At the r²SCAN+rVV10 with HSE06 band edges level, Fm-3m Li2O(111) on P31c Si3N4(10-10) shows a VBM of Li2O relative to Si3N4 of 0.196 eV and a CBM of Li2O relative to Si3N4 of 0.720 eV. According to r²SCAN+rVV10, monolayer MoS2 on NiTe2 has an unrelaxed separation energy per unit area of 0.301 J/m², an out-of-plane spacing between the 2D layer and the electrode of 3.46 Å, a WF of the contact of 4.66 eV and a change in E_vac after adding the 2D layer of 0.116 eV. At the r²SCAN+rVV10 level, cesium bromide (110) [Pm-3m] on a boron oxide (01-11) [P3_121] substrate shows a W_sep of 0.282 J/m², a minimum interfacial distance of 2.29 Å and an interface dipole (ID) of -0.876 eV. At the r²SCAN+rVV10 with HSE06 band edges level, P2/c ScNbO4(110) on Fm-3m Li2Se(110) shows a VBM of ScNbO4 relative to Li2Se of -2.44 eV and a CBM of ScNbO4 relative to Li2Se of -0.983 eV.